Simulation summary

compound & case & method & maximum change in position of a host atom [Å] \\
\hline
cubic dititanium carbide & neutral Tiᵢ defect, 24 atoms per supercell & PBE & 1.553 \\